DFT results

Cd3HgS4 (Pmn21), (110) surface, 10.8 Å film; HSE06 hybrid DFT; E_vac − E_VBM 6.49 eV
Cs2TiBr5I (I4mm), (100) surface, 15.3 Å film; HSE06 hybrid DFT; computed E_gap 2.42 eV
SrMgAl3 (I-4m2), neutral Mg-on-Al antisite (4-fold site), 45-atom cell, from the pure elements; MACE-MPA-0 (machine-learned potential); ΔEf 0.27 eV
Ca2ZrPt3Ge4 (P-4m2), As substituting for Ge (site 2 of 3), 12.5% As; HSE06 hybrid DFT; average DOS within approximately ±0.4 eV of the Fermi level 0.332 states/eV per atom
CoRu (P3m1), Ir at the Co position (site 3 of 5), 6.67% Ir doping; r2SCAN meta-GGA; average DOS within approximately ±0.4 eV of the Fermi level 0.981 states/eV per atom; spin polarization around the Fermi energy -14.82 %; total spin magnetic moment of the cell 24.57 μ_B; largest single-site spin moment (m_max) 1.910 μ_B
AlIn4As3Sb2 (P1), Hf at the In position (site 2 of 4), 1 of 12 replaced; r2SCAN meta-GGA; lattice parameter a 4.342 Å; lattice parameter b 6.211 Å; c-axis lattice parameter 11.70 Å; average distance from the impurity site to the 4 nearest atoms 2.736 Å; volumetric strain based on volume per atom 0.265 %
(11-20) RhRb2F6 surface (P-3m1), 11.8 Å slab; GGA-PBEsol; magnetic moment 0.11 μB/atom
(11-20) Nb3TiC2P2 surface (P3m1), 8.1 Å slab; DFT-LDA; work function φ 4.17 eV
Sn6Ge9Si (Cm), neutral native Sn interstitial, 32-atom supercell; r2SCAN meta-GGA; average DOS within approximately ±0.4 eV of the Fermi level 0.125 states/eV per atom
AlGa3Au4Sr2 (C222), Pd at the Au position (site 3 of 3), 1 of 12 replaced; SevenNet-0 (machine-learned potential); substitution energy -0.37 eV
alpha-quartz GeO2, Fe at the Ge position, 1 of 9 replaced; mBEEF (remark: doubtful: it includes the strain energy of another functional's geometry); substitution energy 2.46 eV
TiFeIrGa (F-43m); GGA-PBEsol; E_f -0.66 eV/atom
(110) RhSrKH6 surface (F-43m), 8.1 Å slab; r2SCAN meta-GGA; surface formation energy 0.46 J/m^2
Mo4TaTi (Cmmm); rev-vdW-DF2; computed E_gap 0.00 eV
(001) GaAgOS surface (P21/c), 5.8 Å slab; HISS; computed lowest direct bandgap 3.706 eV
Zn4Ba3Si4 (Immm); GGA-PBEsol; average DOS within approximately ±0.4 eV of the Fermi level 0.352 states/eV per atom
AuRh2Mg8 (P-1), neutral H interstitial, 33-atom supercell; r2SCAN meta-GGA; largest displacement magnitude among host-lattice atoms 0.089 Å
Ga2CuTi6 (P-62m), neutral vacancy on the Ga sublattice, 27-atom supercell; HSE06 hybrid DFT; average DOS within approximately ±0.4 eV of the Fermi level 0.834 states/eV per atom
(100) Au4BaAs2 surface (C2/m), 12.0 Å slab; AM05; work function φ 3.59 eV
MgPb4Te2SSe2 (I4mm); r2SCAN meta-GGA; mixing energy relative to Pb4MgS3Se2 and Pb4MgTe3Se2 in the I4mm structure 33.77 meV atom⁻¹
fcc Ir (Fm-3m), (311) surface, 3.5 Å film; HSE03; average DOS within approximately ±0.2 eV of the Fermi level 1.149 states/eV per atom
GaPd2Ba (Pmmn); GGA-PBEsol; lowest ω_opt(Γ) (< 0 if imaginary) 54.27 1/cm
BiRuSc2 (P4/mmm), Zr at the Sc position, 1 of 16 replaced; GGA-PBEsol; average DOS within approximately ±0.4 eV of the Fermi level 0.444 states/eV per atom
RuO2 (Pa-3), Au substituting for Ru, 1 in 16; AM05 (remark: doubtful: it includes the strain energy of another functional's geometry); substitution energy 3.29 eV
Ba3LaS4 (P2/c); HSE06 hybrid DFT (remark: doubtful: it includes the strain energy of another functional's geometry); E_f -2.29 eV/atom
Ru2CaBa3O9 (P-3m1), Fe at the Ru position, 25% Fe doping; r2SCAN meta-GGA; lattice parameter a 5.779 Å; c-axis lattice parameter 7.133 Å; average distance from the impurity site to the 6 nearest atoms 1.896 Å; volumetric strain based on volume per atom -0.110 %
GaAlLu2C2 (Pm); r2SCAN+SOC (remark: doubtful: it includes the strain energy of another functional's geometry); mixing energy relative to LuAlC and LuGaC in the Cmcm structure -5.261 meV atom⁻¹
(100) Sn3InLa3 surface (C2/m), 11.4 Å slab; EV93; computed E_gap 0.00 eV
SnZnSb2 (I-42d), Mn at the Sn position, 10% Mn doping; GGA-PBEsol (remark: doubtful: the moment doesn't fit the electron count, so bands are partly filled on this k-mesh); total spin magnetic moment of the cell 3.789 μ_B; largest single-site spin moment (m_max) 3.791 μ_B
MgCa4TeS4 (Immm); GGA-PBEsol (remark: doubtful); CBM effective mass 0.39 m₀
Au3PdMn2 (Cmmm); r2SCAN+rVV10; average DOS within approximately ±0.4 eV of the Fermi level 0.372 states/eV per atom; largest single-site spin moment (m_max) 4.377 μ_B
Sn3HfO8 (Immm), neutral vacancy on the Sn sublattice (site 1 of 2), 24-atom supercell; HSE06 hybrid DFT; computed widest DOS gap near the Fermi level EF 1.179 eV; computed electronic gap between occupied and empty levels 0.000 eV; total spin magnetic moment of the cell 4 μ_B; largest single-site spin moment (m_max) 0.731 μ_B